Simulation summary

## Rb6AlSb3 [#11], holes
r2SCAN with spin–orbit coupling results
remark: The undoped crystal's own electrons and holes change the coefficient by 10 μV/K or more up to 10¹⁸ per cm³ at 600 K and up to 10¹⁹ at 900 K, and the second set's often at heavier doping and lower temperature too. Those values, of which some even have their sign reversed, hang on the gap, and on giving electrons and holes the same relaxation time. r2SCAN usually makes a gap too narrow. HSE06 gives these bands a gap of 0.89 eV
absolute Seebeck coefficient S(T = 300 K) at doping level N = 1e+21 cm⁻³: 16 μV/K

## Sb4Se3 [#166], holes
r2SCAN with spin–orbit coupling results
remark: The undoped crystal's own electrons and holes change the coefficient by 10 μV/K or more up to 10²⁰ per cm³ at 300 K, up to 10²⁰ at 600 K and up to 10²⁰ at 900 K, and the second set's often at heavier doping and lower temperature too. Those values, of which some even have their sign reversed, hang on the overlap, and on giving electrons and holes the same relaxation time. r2SCAN can close a real gap. HSE06 gives these bands no gap
absolute Seebeck coefficient S(T = 300 K) at doping level N = 1e+21 cm⁻³: -1 μV/K

## BiInS2 [R-3m], holes
r2SCAN with spin–orbit coupling results
remark: The undoped crystal's own electrons and holes change the coefficient by 10 μV/K or more up to 10²¹ per cm³ at 300 K, up to 10²¹ at 600 K and up to 10²¹ at 900 K, and the second set's often at heavier doping and lower temperature too. Those values, of which some even have their sign reversed, hang on the overlap, and on giving electrons and holes the same relaxation time. r2SCAN can close a real gap. HSE06 gives these bands no gap
absolute Seebeck coefficient S(T = 300 K) at doping level N = 1e+18 cm⁻³: -1 μV/K
absolute Seebeck coefficient S(T = 300 K) at doping level N = 1e+19 cm⁻³: -1 μV/K

## Sc2Se3 [#70], holes
HSE06 with spin–orbit coupling results
absolute Seebeck coefficient S(T = 300 K) at doping level N = 1e+21 cm⁻³: 22 μV/K

## Sr2AuN [#63], holes
r2SCAN with spin–orbit coupling results
remark: The undoped crystal's own electrons and holes change the coefficient by 10 μV/K or more up to 10²⁰ per cm³ at 300 K, up to 10²⁰ at 600 K and up to 10²¹ at 900 K, and the second set's often at heavier doping and lower temperature too. Those values, of which some even have their sign reversed, hang on the gap, and on giving electrons and holes the same relaxation time. r2SCAN can close a real gap
absolute Seebeck coefficient S(T = 300 K) at doping level N = 1e+21 cm⁻³: 18 μV/K

## BaPdAs2 [#63], electron carriers
r2SCAN with spin–orbit coupling results
remark: The undoped crystal's own electrons and holes change the coefficient by 10 μV/K or more up to 10²¹ per cm³ at 300 K, up to 10²¹ at 600 K and up to 10²¹ at 900 K, and the second set's often at heavier doping and lower temperature too. Those values, of which some even have their sign reversed, hang on the overlap, and on giving electrons and holes the same relaxation time. r2SCAN can close a real gap
absolute Seebeck coefficient S(T = 300 K) at doping level N = 1e+18 cm⁻³: 4 μV/K
absolute Seebeck coefficient S(T = 300 K) at doping level N = 1e+19 cm⁻³: 4 μV/K
absolute Seebeck coefficient S(T = 300 K) at doping level N = 1e+20 cm⁻³: 4 μV/K

## smirnite (Bi2O2(TeO3)), electron carriers
r2SCAN with spin–orbit coupling results
absolute Seebeck coefficient S(T = 300 K) at doping level N = 1e+21 cm⁻³: -8 μV/K

## Bi3ScS6 [#11], electron carriers
r2SCAN with spin–orbit coupling results
remark: The undoped crystal's own electrons and holes change the coefficient by 10 μV/K or more up to 10¹⁹ per cm³ at 900 K, and the second set's often at heavier doping and lower temperature too. Those values hang on the gap, and on giving electrons and holes the same relaxation time. r2SCAN usually makes a gap too narrow. HSE06 gives these bands a gap of 1.07 eV
absolute Seebeck coefficient S(T = 300 K) at doping level N = 1e+21 cm⁻³: -13 μV/K